wurtzite gallium mononitride (P6<sub>3</sub>mc), Ga-on-N antisite (Ga<sub>N</sub>), charge 0, spin 1, about C3v symmetry, nucleus: Ga with 4 Ga at 2.22 to 2.31 Å, part of the defect and with the most spin / HSE06 hybrid DFT (remark: the isotropic part lacks core polarization) / gallium-69 contact hyperfine constant: -97.0 MHz / axial hyperfine coupling constant b of ⁶⁹Ga (with A∥ = a + 2b): -69.3 MHz
beta-gallium sesquioxide, O-Al pair (O<sub>i</sub>–Al<sub>Ga</sub>), charge -1, spin 1/2, on the Ga site with 6 O at a mean 2.00 Å, about C1 symmetry, nucleus: Ga with 5 O at 1.86 to 1.99 Å, 1.99 Å from the atom with the most spin / r2SCAN on HSE06 geometries (remark: this charge is never the stable one; the isotropic part lacks core polarization; in a test radical the isotropic part was over 25% off the all-electron value) / gallium-69 contact hyperfine constant: -77.5 MHz / axial hyperfine coupling constant b of ⁶⁹Ga (with A∥ = a + 2b): -1.26 MHz